Simulation summary

Formula; Symmetry; Case; Method; Result
C; #166; conduction electrons; HSE06 + spin-orbit coupling; "S (900 K, doping 1e+18 cm⁻³) -3 μV K⁻¹; S (900 K, doping 1e+19 cm⁻³) -8 μV K⁻¹; S (900 K, doping 1e+20 cm⁻³) -46 μV K⁻¹"
pyrophyllite dehydroxylate (Al2Si4O11); -; conduction electrons; HSE06 + spin-orbit coupling; "S (900 K, doping 1e+18 cm⁻³) -548 μV K⁻¹; S (900 K, doping 1e+19 cm⁻³) -352 μV K⁻¹; S (900 K, doping 1e+20 cm⁻³) -168 μV K⁻¹"
α-ZnK2Br4; -; p-type transport; r²SCAN + spin-orbit coupling; "S (900 K, doping 1e+18 cm⁻³) 734 μV K⁻¹; S (900 K, doping 1e+19 cm⁻³) 536 μV K⁻¹; S (900 K, doping 1e+20 cm⁻³) 338 μV K⁻¹; S (900 K, doping 1e+21 cm⁻³) 146 μV K⁻¹"
Sr2GeTe2S2; #11; p-type transport; HSE06 + spin-orbit coupling; "S (900 K, doping 1e+18 cm⁻³) 533 μV K⁻¹; S (900 K, doping 1e+19 cm⁻³) 363 μV K⁻¹; S (900 K, doping 1e+20 cm⁻³) 182 μV K⁻¹; S (900 K, doping 1e+21 cm⁻³) 56 μV K⁻¹"
SrBiO2I; Cmcm; holes; HSE06 + spin-orbit coupling; "S (900 K, doping 1e+18 cm⁻³) 804 μV K⁻¹; S (900 K, doping 1e+19 cm⁻³) 606 μV K⁻¹; S (900 K, doping 1e+20 cm⁻³) 408 μV K⁻¹; S (900 K, doping 1e+21 cm⁻³) 211 μV K⁻¹"
y-Y2Si2O7; -; conduction electrons; HSE06 + spin-orbit coupling; "S (900 K, doping 1e+18 cm⁻³) -544 μV K⁻¹; S (900 K, doping 1e+19 cm⁻³) -347 μV K⁻¹; S (900 K, doping 1e+20 cm⁻³) -165 μV K⁻¹; S (900 K, doping 1e+21 cm⁻³) -50 μV K⁻¹"
CdCu2SiTe2Se2; #42; conduction electrons; HSE06 + spin-orbit coupling; "S (900 K, doping 1e+18 cm⁻³) -492 μV K⁻¹; S (900 K, doping 1e+19 cm⁻³) -300 μV K⁻¹; S (900 K, doping 1e+20 cm⁻³) -134 μV K⁻¹"
Ca3TeS2; #164; p-type transport; r²SCAN + spin-orbit coupling; "S (900 K, doping 1e+18 cm⁻³) 581 μV K⁻¹; S (900 K, doping 1e+19 cm⁻³) 385 μV K⁻¹; S (900 K, doping 1e+20 cm⁻³) 194 μV K⁻¹; S (900 K, doping 1e+21 cm⁻³) 72 μV K⁻¹"
BaB2S4; #9; conduction electrons; HSE06 + spin-orbit coupling; "S (900 K, doping 1e+18 cm⁻³) -682 μV K⁻¹; S (900 K, doping 1e+19 cm⁻³) -484 μV K⁻¹; S (900 K, doping 1e+20 cm⁻³) -286 μV K⁻¹; S (900 K, doping 1e+21 cm⁻³) -98 μV K⁻¹"
YF3; Cmcm; electrons; HSE06 + spin-orbit coupling; "S (900 K, doping 1e+18 cm⁻³) -704 μV K⁻¹; S (900 K, doping 1e+19 cm⁻³) -507 μV K⁻¹; S (900 K, doping 1e+20 cm⁻³) -312 μV K⁻¹; S (900 K, doping 1e+21 cm⁻³) -148 μV K⁻¹"
Al2Ga2As2O9; #55; conduction electrons; r²SCAN + spin-orbit coupling; "S (900 K, doping 1e+18 cm⁻³) -617 μV K⁻¹; S (900 K, doping 1e+19 cm⁻³) -419 μV K⁻¹; S (900 K, doping 1e+20 cm⁻³) -228 μV K⁻¹; S (900 K, doping 1e+21 cm⁻³) -77 μV K⁻¹"
InBiS2; #12; p-type transport; HSE06 + spin-orbit coupling; "S (900 K, doping 1e+18 cm⁻³) 23 μV K⁻¹; S (900 K, doping 1e+19 cm⁻³) 24 μV K⁻¹; S (900 K, doping 1e+20 cm⁻³) 35 μV K⁻¹; S (900 K, doping 1e+21 cm⁻³) 22 μV K⁻¹"